Calculated properties

LiInTe2 (space group P-3m1) (+1.5% uniaxial strain along [11-20], other dimensions held) was studied in HSE, where its mean NN distance equals 2.985 Å, its shortest center-to-vertex distance in the Li coordination polyhedron equals 3.016 Å and its d_max from Li to its first coordination shell equals 3.041 Å.

AuGaSSe (space group I212121) (on the lattice of AgGaSSe) was studied in r²SCAN, where its mean NN distance equals 2.385 Å and its mean bond length between the Au site and its 4 nearest neighbours equals 2.613 Å.

Within GGA-PBEsol, SrAl5 (space group F-43m) (on the lattice of SrMg5) is found to have a mean NN distance of 3.201 Å and an average first-shell bond length around the Al site of 3.277 Å.

FrLaO2 (space group P63/mmc) (on the lattice of FrYO2) was studied in r²SCAN, where its mean NN distance equals 2.565 Å and its mean bond length between the La site and its 6 nearest neighbours equals 2.402 Å.

Within r²SCAN, ordered Sn0.6Ge0.2Si0.2 (space group R3m) (+3.6% shear strain between [1-100] and [0001]) is found to have a mean NN distance of 2.602 Å, a shortest center-to-vertex distance in the Si coordination polyhedron of 2.405 Å and a d_max from Si to its first coordination shell of 2.664 Å.

Within r²SCAN, ordered LaIn0.5Ga1.5Al2 (space group Amm2) (+1.6% uniaxial strain along [001], other dimensions held) is found to have a mean NN distance of 2.760 Å, a shortest center-to-vertex distance in the In coordination polyhedron of 2.706 Å and a d_max from In to its first coordination shell of 2.770 Å.

Within r²SCAN, cubic perovskite KTaO3 (+1.5% biaxial strain in the (110) plane, other dimensions held) is found to have a mean NN distance of 2.179 Å, a shortest center-to-vertex distance in the Ta coordination polyhedron of 2.013 Å and a d_max from Ta to its first coordination shell of 2.028 Å.

ε-Fe (+1.5% biaxial strain in the (11-20) plane, other dimensions held) was studied in r²SCAN, where its mean NN distance equals 2.410 Å, its shortest center-to-vertex distance in the Fe coordination polyhedron equals 2.410 Å and its d_max from Fe to its first coordination shell equals 2.461 Å.